Calculated properties

La2ScInO6 (space group P21/c), biaxially strained by -2.4% in the (001) plane
functional: DFT (PBEsol)
longest center-to-vertex distance in the In coordination polyhedron: 2.219 Å
lattice strain Δd/d0 of the (001) planes: 2.558 %

NaLaVO4 (space group I4mm)
functional: DFT (PBE)
average volume per atom: 12.6 A^3/atom